When *CH3CH2CHC → *CH3CHCHC + *H on the Co/Si-terminated CoSi2(110) facet is calculated with rev-vdW-DF2 (remark: not checked against measurements), the energy of reaction with all species adsorbed separately is 0.20 eV.
When the reaction ZrF4* + AlI2* → AlFI2* + ZrF3* on Al-terminated D023-ZrAl3(110) is calculated with optB88-vdW//rev-vdW-DF2 (remark: this method puts whole depositions too far uphill), the energy of reaction with all species adsorbed separately is 0.52 eV.
When the reaction TaCp(CO)3* → TaCp(CO)2* + CO* on N-terminated ε-TaN(10-11) is calculated with r²SCAN+rVV10//rev-vdW-DF2 (remark: this method puts whole depositions too far uphill; a pose with a barely broken bond is lower), the energy of reaction with all species adsorbed separately is -0.30 eV.
When SiF4(a) → SiF3(a) + F(a) on the Pt(111) facet is calculated with RPBE//rev-vdW-DF2 (remark: not checked against measurements), the energy of reaction with all species adsorbed separately is 1.28 eV.
We ran rev-vdW-DF2 on the dissociation of adsorbed CH3CH2I into adsorbed C2H5 and I on I-precovered Ru(0001) (4.9 I atoms per nm²) (supercell area of 1.02 nm²) (remark: not checked against measurements) and found that its energy of reaction with all species adsorbed separately is -0.61 eV.
We ran r²SCAN+rVV10//rev-vdW-DF2 on the elementary step OC(O)CFO* + * → CFO* + CO2* on Ir(100) (remark: not checked against measurements) and found that its energy of reaction with all species adsorbed separately is -1.08 eV.
We ran rev-vdW-DF2 on CH3C(CH2)CH2* → CH3C(CH)CH2* + H* on θ-CuAl2(101) (Al/Cu-terminated) (remark: not checked against measurements; the surface itself rearranges) and found that its energy of reaction with all species adsorbed separately is 0.20 eV.
When the loss of chlorine from Al(CH3CH(CH2)CH3)2Cl* to form Al(CH3CH(CH2)CH3)2* and Cl* on aluminum-terminated NiAl(100) is calculated with RPBE//rev-vdW-DF2 (remark: this method puts whole depositions too far uphill), the energy of reaction with all species adsorbed separately is -0.35 eV.
When the reaction Al(C2H5)3* → Al(C2H5)2* + C2H5* on Al/Cu-terminated η2-CuAl(001) (axes b < c < a) is calculated with optB88-vdW//rev-vdW-DF2 (remark: this method puts whole depositions too far uphill), the energy of reaction with all species adsorbed separately is -0.42 eV.
We ran optB88-vdW//rev-vdW-DF2 on the reaction CH3NCH2* → CH2NCH2* + H* on Al-terminated Ni2Al3(10-11) (remark: not checked against measurements) and found that its energy of reaction with all species adsorbed separately is 0.21 eV.
When breakdown of SiH3N(CH3)2 already adsorbed on Si/Ti-terminated Ti5Si3(0001) into N(CH3)2* and SiH3* is calculated with rev-vdW-DF2 (remark: not checked against measurements; the program warned about an electronic state), the energy of reaction with all species adsorbed separately is -0.50 eV.
We ran rev-vdW-DF2 on the reaction Al(C2H5)2(EtCp)* → Al(C2H5)(EtCp)* + C2H5* on Al/Ru-terminated RuAl(110) (remark: this method puts whole depositions too far uphill; an adsorbate's ring lies on the surface, and has nearly left its metal) and found that its energy of reaction with all species adsorbed separately is -0.24 eV.
We ran rev-vdW-DF2 on the reaction Mo(NH3)I2* → MoI2* + NH3* on Mo/N-terminated β-Mo2N(001) (remark: this method puts whole depositions too far uphill; the program warned about an electronic state) and found that its energy of reaction with all species adsorbed separately is -0.11 eV.
We ran r²SCAN+rVV10//rev-vdW-DF2 on the reaction C2* → 2 C* on Al/Co-terminated CoAl(110) precovered with 3.3 I per nm² (supercell area of 0.91 nm²) (remark: not checked against measurements; the slab's lower magnetic state isn't used) and found that its energy of reaction with all species adsorbed separately is -0.49 eV.
We ran RPBE//r²SCAN+rVV10 on the etch step (*N)3Si(OH) + H2O(g) → (*N)2Si(OH)2 + *NH (H2O breaking the Si-N back bond) on amorphous Si3N4 substrate covered with NH2 at 4.3 per nm² and NH at 4.3 per nm² (cleavage of the 1.77 Å bond of the Si initially coordinated by O at 1.65 Å and N at 1.74, 1.75 and 1.77 Å, cell area 1.16 nm²) (remark: not checked against measurements; its edge-sharing tetrahedra may be unusually reactive; one patch of a glass that a learned potential made; one site of one small amorphous model; the surface is metastable, as it has a lower form) and found that its reaction energy from separated reactants to product is 1.14 eV.
When HCl dissociation (HCl* → Cl* + H*) on Al/Ir-terminated IrAl(110) carrying 7.8 preadsorbed Cl per square nanometre (supercell area of 1.02 nm²) is calculated with rev-vdW-DF2 (remark: not checked against measurements; the layer rearranges into a higher form than its reference, and a lower one may exist), the energy of reaction with all species adsorbed separately is 0.00 eV.